crystal, system, functional, remark, shift of the vacuum level from the unmodified surface (against the potential deep in the slab) [eV]
"HCl-treated bixbyite Y2O3(111) (bare before treatment, 3.1 HCl/nm² adsorbed)", lateral cell area of 1.94 nm², r2SCAN+rVV10, "a rebuilt layer, which a real surface needn't reach", 0.21
"initially bare InP(110), after adsorbing 6.1 HBr per nm²", 1.47 nm² cell, r2SCAN+rVV10, "a rebuilt layer, which a real surface needn't reach; this method missed its lab check on level shifts", 1.53